Simulation summary

[r2SCAN] CdSiN₂ (space group Pna2₁), temperature: 900: lattice thermal conductivity in its best direction at 900 K by the Boltzmann equation in r2SCAN = 7.51 W/(m K), mean lattice thermal conductivity with one isotope of each element at 900 K by the Boltzmann equation in r2SCAN = 7.13 W/(m K), share of the heat-carrying phonons' scattering that is by four-phonon collisions at 900 K by the Boltzmann equation in r2SCAN = 13.2 %, free path beyond which half of the heat is carried at 900 K by the Boltzmann equation in r2SCAN = 95.8 nm, lattice thermal conductivity along a at 900 K by the Boltzmann equation in r2SCAN = 6.43 W/(m K), lattice thermal conductivity along b at 900 K by the Boltzmann equation in r2SCAN = 7.24 W/(m K)
[r2SCAN] Ca₂GeSiN₄ (space group Pc), temperature: 900: lattice thermal conductivity in its best direction at 900 K by the Boltzmann equation in r2SCAN = 5.33 W/(m K), mean lattice thermal conductivity with one isotope of each element at 900 K by the Boltzmann equation in r2SCAN = 4.28 W/(m K), share of the heat-carrying phonons' scattering that is by four-phonon collisions at 900 K by the Boltzmann equation in r2SCAN = 13.2 %, free path beyond which half of the heat is carried at 900 K by the Boltzmann equation in r2SCAN = 25.4 nm, lattice thermal conductivity along a at 900 K by the Boltzmann equation in r2SCAN = 3.54 W/(m K), lattice thermal conductivity along b at 900 K by the Boltzmann equation in r2SCAN = 3.93 W/(m K)
[r2SCAN] SnBeAsP (space group Cc), temperature: 900: lattice thermal conductivity in its best direction at 900 K by the Boltzmann equation in r2SCAN = 7.81 W/(m K), mean lattice thermal conductivity with one isotope of each element at 900 K by the Boltzmann equation in r2SCAN = 7.58 W/(m K), share of the heat-carrying phonons' scattering that is by four-phonon collisions at 900 K by the Boltzmann equation in r2SCAN = 16.2 %, free path beyond which half of the heat is carried at 900 K by the Boltzmann equation in r2SCAN = 115.9 nm, lattice thermal conductivity along a at 900 K by the Boltzmann equation in r2SCAN = 7.32 W/(m K), lattice thermal conductivity along b at 900 K by the Boltzmann equation in r2SCAN = 7.53 W/(m K)
[r2SCAN] Al4C2SeS (space group I-4), temperature: 900: lattice thermal conductivity in its best direction at 900 K by the Boltzmann equation in r2SCAN = 10.29 W/(m K), mean lattice thermal conductivity with one isotope of each element at 900 K by the Boltzmann equation in r2SCAN = 10.08 W/(m K), share of the heat-carrying phonons' scattering that is by four-phonon collisions at 900 K by the Boltzmann equation in r2SCAN = 10.4 %, free path beyond which half of the heat is carried at 900 K by the Boltzmann equation in r2SCAN = 42.1 nm, lattice thermal conductivity along a at 900 K by the Boltzmann equation in r2SCAN = 9.65 W/(m K), lattice thermal conductivity along b at 900 K by the Boltzmann equation in r2SCAN = 9.65 W/(m K)